## V_O defect in the vicinity of the interface between Al2O3 and the In-terminated (001) surface of InP, 0.1 Å into the amorphous Al2O3 from interface 1, the upper cation-terminated (001) face of InP against Al2O3, at a site bonded to 1 Al + 2 In
TASK results
remark: one site in one model; includes a wider rearrangement of the stack; not converged with the cell's size; a lower structure may be missing; the same calculation in HSE06 missed its lab check
transition level above valence band of InP (+2/0): 0.08 eV